Computed values

Crystal, Symmetry, System, measured, Theory, Result
monoclinic potassium hexachlorotellurate, -, -, -, HSEsol, calculated VBM–CBM gap 3.61 eV
Zr2Fe3Si, P63/mmc, -, -, r2SCAN, total magnetic moment per atom 0.74 Bohr magnetons per atom
tetragonal Ta3Ba2NaO10, I-4m2, -, -, r2SCAN+rVV10, ΔE_f -3.19 eV atom⁻¹
orthorhombic TiLu2O5, Pnma, -, -, HSE06, calculated VBM–CBM gap 5.17 eV
orthorhombic PdK2TeO5, Imma, -, -, r2SCAN, ΔE_f -1.29 eV atom⁻¹
hexagonal NiAg3SeF3, P6_3, -, -, r2SCAN, mass density 6.76 g/cm3; formation energy with respect to competing phases 11 meV per atom; E_coh 3.49 eV atom⁻¹
tetragonal BaAg2KTe4, I4mm, -, -, r2SCAN, incompressibility 30 GPa
monoclinic BiSbIBr, C2/m, -, -, r2SCAN+rVV10, ΔE_f -0.42 eV atom⁻¹
tetragonal germanium dioxide, I-4, -, -, r2SCAN, total magnetic moment per atom 0.00 Bohr magnetons per atom
monoclinic Cr3K4O6Cl7, C2/m, -, -, r2SCAN, mass density 2.13 g/cm3; E_coh 3.84 eV atom⁻¹
tetragonal SrMnCmO4, I4mm, -, -, r2SCAN, mass density 8.26 g/cm3; formation energy with respect to competing phases 29 meV per atom; E_coh 5.79 eV atom⁻¹; N(E_F) 0.14 per eV per atom
tetragonal Fe2BiKO5, P4/mmm, transition: Néel, -, "r2SCAN+U fit to orders, Monte Carlo", T_N (fit to magnetic configurations) 573 K
hexagonal Nb6TlS8, P-6, -, -, r2SCAN, total magnetic moment per atom 0.00 Bohr magnetons per atom
Cs5Au2Bi, Cm, -, -, PBE, total magnetic moment per atom 0.00 Bohr magnetons per atom
tetragonal BaCs2Br4, I-42d, -, BaCs2Br4 (phase not stated): density = 4.4 g/cm³ (Eu-doped), r2SCAN, mass density 4.31 g/cm3; formation energy with respect to competing phases 26 meV per atom; E_coh 3.48 eV atom⁻¹
kappa-carbide AlFe3C, -, -, -, PBE, total magnetic moment per atom 0.62 Bohr magnetons per atom